First-principles data

Within HSE, NpO₆PdSr₂ (space group C2/m, no. 12) is found to have a computed band gap of 2.58 eV.

Ba₂MnO₆Ta (space group Pnma, no. 62) was studied in r2SCAN+U, where its shear modulus equals 85.5 GPa, its Young's modulus equals 214 GPa, its Poisson ratio equals 0.25, its density equals 7.49 g/cm³, its hydrostatic bulk modulus equals 140 GPa and its universal anisotropy index equals 0.27.